DFT results

r2SCAN+rVV10 run on C18H15N3O (P21, monoclinic) finished: formation energy per atom = 0.04 eV per atom
r²SCAN run on CaSnGe (Cmcm, orthorhombic) finished: formation energy per atom = -0.45 eV per atom
r²SCAN run on ScMgGa3 (Cmcm, orthorhombic) finished: formation energy per atom = -0.42 eV per atom
r2SCAN+rVV10 run on Tl4Bi3MnS8 (R-3m) finished: formation energy per atom = -0.53 eV per atom
r2SCAN+rVV10 run on Ni3GeTe2 (P63/mmc, hexagonal) finished: formation energy per atom = -0.26 eV per atom
r²SCAN run on Mg2Ga3CrS8 (R-3m) finished: formation energy per atom = -1.03 eV per atom
r²SCAN run on rock salt cesium fluoride (Fm-3m, cubic) finished: formation energy per atom = -2.86 eV per atom; vs measured: formation enthalpy = -530.8 kJ/mol (B1, 298 K)
r2SCAN+U run on Rb2PbNiF6 (Fm-3m, cubic) finished: formation energy per atom = -2.67 eV per atom
r2SCAN+U run on RaCuCmO2(BO3) (P4bm, tetragonal) finished: formation energy per atom = -2.69 eV per atom
r²SCAN run on Y2CoRu3Si4 (P-4m2, tetragonal) finished: formation energy per atom = -0.90 eV per atom
r2SCAN+U run on Rb2SrNp2O7 (I4/mmm, tetragonal) finished: formation energy per atom = -2.95 eV per atom
r²SCAN run on YbAu3Al7 (R-3c, rhombohedral) finished: formation energy per atom = -0.52 eV per atom
r²SCAN run on YRuRh2B (P4/mmm, tetragonal) finished: formation energy per atom = -0.64 eV per atom
r²SCAN run on YAu2(SO4)4 (C2/m, monoclinic) finished: formation energy per atom = -1.43 eV per atom
r2SCAN+rVV10 run on K2LiScCl6 (P21/c, monoclinic) finished: formation energy per atom = -2.40 eV per atom
r²SCAN run on BaPd2GaAl (P4/nmm) finished: formation energy per atom = -0.70 eV per atom
r²SCAN run on LiBC4O8 (Pnma, orthorhombic) finished: formation energy per atom = -1.51 eV per atom
r²SCAN run on NbCuSi (P4/nmm, tetragonal) finished: formation energy per atom = -0.53 eV per atom
r²SCAN run on BaPd2Si4 (I4/mmm, tetragonal) finished: formation energy per atom = -0.46 eV per atom
r²SCAN run on Cu5Au6 (Immm, orthorhombic) finished: formation energy per atom = -0.02 eV per atom
r²SCAN run on TiWMoCr (F-43m, cubic) finished: formation energy per atom = 0.01 eV per atom
r2SCAN+rVV10 run on Ti2TaSe6 (P-31m, trigonal) finished: formation energy per atom = -1.18 eV per atom
r2SCAN+rVV10 run on AgBiSn2Te4 (P2/m, monoclinic) finished: formation energy per atom = -0.21 eV per atom
r²SCAN run on HfNi4Rh (F-43m, cubic) finished: formation energy per atom = -0.40 eV per atom
r²SCAN run on Y2Ni2Al (C2/c, monoclinic) finished: formation energy per atom = -0.52 eV per atom
r2SCAN+U run on Mn2FeTaO6 (R3, rhombohedral) finished: formation energy per atom = -2.37 eV per atom
r²SCAN run on CuAuSn2 (P-3m1, trigonal) finished: formation energy per atom = -0.08 eV per atom
r²SCAN run on YCuAl3 (I4mm, tetragonal) finished: formation energy per atom = -0.49 eV per atom
r²SCAN run on Ba(ClO4)2 (Fddd) finished: formation energy per atom = -0.74 eV per atom; vs measured: Ba(ClO4)2 (phase not stated): formation enthalpy = -809.8 kJ/mol (298 K)
r2SCAN+rVV10 run on Pt2IrTe6 (C2/m, monoclinic) finished: formation energy per atom = -0.36 eV per atom
r²SCAN run on LaMgCu2Zn (I-4m2, tetragonal) finished: formation energy per atom = -0.19 eV per atom
r2SCAN+U run on BaNiF5 (P212121, orthorhombic) finished: formation energy per atom = -2.96 eV per atom